r2SCAN+D3(BJ) predicts that a freestanding sheet of ReSTe [#2] (1 layer) has a cleaving energy of 0.42 J/m2.

r²SCAN gives Ba₂Au₆ZnGa [#166] a volume per atom of 24.4 Å^3/atom.

HSE06 gives a Va_Ag[0] center in PdAgTl₂Cl₆ [#225] (40-atom cell, from the pure elements) (remark: doubtful: it includes the strain energy of another functional's geometry) a ΔEf of -0.10 eV.

HSE06 gives a Cd_Ga center in Ta₄ZnGaC₂ [#187] (1 in 4) an electronic density of states near the Fermi level (within about 0.4 eV) of 0.289 states/eV per atom.

PBEsol gives the (11-20) surface of HgBiAs [P3m1] (6.1 Å film) (remark: doubtful) a WF of 4.09 eV.

HSE06 gives the ScInO (112̄0) surface [#166] (10.3 Å film) a WF of 2.91 eV.

LDA gives the Sc₃P (010) surface [#62] (4.1 Å film) a theoretical Eg of 0.00 eV.

PET-OMat-S (machine-learned potential) predicts that a Va_Al[0] center (8-fold site) in Ru₂NiAl₂ [#107] (25-atom cell, from the pure elements) has a ΔEf of 3.62 eV.

M08-HX gives As substituting for Mg in wurtzite MgTe [P63mc] (1 in 18) a theoretical largest energy gap near the Fermi level of 3.426 eV, a theoretical energy of the lowest unoccupied state relative to the highest occupied state of 3.426 eV, a net μ_spin per cell of 1 Bohr magnetons and a highest spin magnetic moment among all atomic sites of 0.396 Bohr magnetons. In experiments on undoped MgTe (β, wurtzite, P63mc), the band gap is 3.49 eV (direct).

r²SCAN gives the CoPTe (100) surface [#31] (3.6 Å film) a mean nearest-neighbour (NN) spacing of 2.197 Å, a geometric slab thickness excluding atomic radii of 2.837 Å and a minimum interatomic distance of 2.073 Å.

r2SCAN+SOC gives a Nᵢ[0] center in Mg₄ZrNb₃N₈ [#166] (32-atom cell, from the pure elements) (remark: doubtful: it includes the strain energy of another functional's geometry) a ΔEf of 3.28 eV.

r²SCAN gives a Zr_Yb center (20-fold site) in YbCuAl₂ [#12] (1 in 9) (remark: doubtful: two programs disagree under PBEsol) an electronic density of states near the Fermi level (within about 0.4 eV) of 2.262 states/eV per atom.

PBEsol predicts that the Al₂B₃P₄As (112̄0) surface [#160] (3.5 Å film) has a conduction band minimum below the vacuum level of 4.55 eV.

LDA predicts that MgWRh₂ [#123] has a θD from the mean sound velocity of 407.2 K.

MS0 gives a Va_Ti[0] center (6-fold site) in Ti₂Te₃ [#148] (30-atom cell, Te-rich) (remark: doubtful: it includes the strain energy of another functional's geometry) a ΔEf of -0.36 eV.

LDA gives a neutral In vacancy (next to 1 Ge and 5 S) in In4GeS3 [I4/mmm] (32-atom cell, from the pure elements) (remark: doubtful: it includes the strain energy of another functional's geometry) a ΔEf of 0.82 eV.

r2SCAN+D3(BJ) predicts that a sheet of SiSe2 [P-4m2] (3 layers) has an ionization energy of 5.08 eV.

r²SCAN predicts that a neutral Mo vacancy (site 3 of 3) in Mo3Rh5 [Amm2] (32-atom cell) has an electronic density of states near the Fermi level (within about 0.4 eV) of 0.812 states/eV per atom.

PBEsol gives ordered Hg₀.₂₅Zn₀.₇₅Te [#8] a formation enthalpy of -0.33 eV atom⁻¹.

MACE-MPA-0 (machine-learned potential) gives a neutral Si vacancy (next to 2 Ge and 2 Si) in Ge2SiC [Pm] (24-atom cell, from the pure elements) a ΔEf of 0.42 eV.

HSE06 gives a Pt_Mg[0] center (next to 8 Mg and 2 Pt) in SrMg₁₁Pt [#2] (26-atom cell, from the pure elements) (remark: doubtful: it includes the strain energy of another functional's geometry) a ΔEf of -1.92 eV.

HSE06 predicts that the HfNbNiSi₂ (010) surface [#12] (7.6 Å film) (remark: doubtful: it includes the strain energy of another functional's geometry) has a surface energy per unit area of 2.59 J/m2.

BEEF-vdW predicts that the (11-20) surface of In4AlN2As3 [R3m] (7.8 Å film) has a conduction band minimum below the vacuum level of 4.73 eV.

PET-OMAD-S (machine-learned potential) predicts that an In_P[0] center (site 4 of 4) in InAl₅P₄Sb₂ [#156] (48-atom cell, from the pure elements) has a ΔEf of 3.22 eV.